Computed values

[r2SCAN+rVV10] a free-standing (110) film of 8 cation layers cut from monoclinic (P21/c) Hf0.5Zr0.5O2, Hf and Zr in alternate planes, with 1 NH3 taken up on each face per 38 Å² cell (remark: not checked against measurements; sensitive to the arrangement of H): average net cation charge from Bader analysis in cation layer 7, counted from the termination with the higher vacuum level = 2.65 e, average net cation charge from Bader analysis in cation layer 8, counted from the termination with the higher vacuum level = 2.59 e